triclinic C₂₂H₃₀MgO₁₀ (P1̄) was studied in r2SCAN+rVV10, where its average Bader volume per Mg atom equals 4.6 Å³, its average Bader volume per H atom equals 6.0 Å³, its average Bader volume per C atom equals 8.2 Å³ and its average Bader volume per O atom equals 17.3 Å³. Within r2SCAN, ScNi2Al (Fm-3m) is found to have an average Bader volume per Sc atom of 9.7 Å³, an average Bader volume per Ni atom of 17.7 Å³ and an average Bader volume per Al atom of 9.2 Å³. Within r2SCAN+rVV10, triclinic KScGe₂Cl₈ (P1̄) is found to have an average Bader volume per K atom of 21.2 Å³, an average Bader volume per Sc atom of 9.7 Å³, an average Bader volume per Ge atom of 20.6 Å³ and an average Bader volume per Cl atom of 30.8 Å³. monoclinic Y₆GeP₂Se₃ (C2/m) was studied in r2SCAN, where its average Bader volume per Y atom equals 15.7 Å³, its average Bader volume per Ge atom equals 33.5 Å³, its average Bader volume per P atom equals 31.2 Å³ and its average Bader volume per Se atom equals 32.5 Å³. Within r2SCAN, melilite-type Ba₂ZnGe₂OS₆ is found to have an average Bader volume per Ba atom of 26.4 Å³, an average Bader volume per Zn atom of 13.1 Å³, an average Bader volume per Ge atom of 12.3 Å³, an average Bader volume per O atom of 16.2 Å³ and an average Bader volume per S atom of 32.1 Å³. Within r2SCAN, orthorhombic RuPd₃As₂ (Ibam) is found to have an average Bader volume per Ru atom of 14.4 Å³, an average Bader volume per Pd atom of 16.8 Å³ and an average Bader volume per As atom of 15.2 Å³. Within r2SCAN, hexagonal Pt₂Te (P6₃/mmc) is found to have an average Bader volume per Pt atom of 19.2 Å³ and an average Bader volume per Te atom of 20.3 Å³. Within r2SCAN+rVV10, orthorhombic Cs₂OsO₅ (Fmm2) is found to have an average Bader volume per Cs atom of 35.1 Å³, an average Bader volume per Os atom of 10.8 Å³ and an average Bader volume per O atom of 17.3 Å³.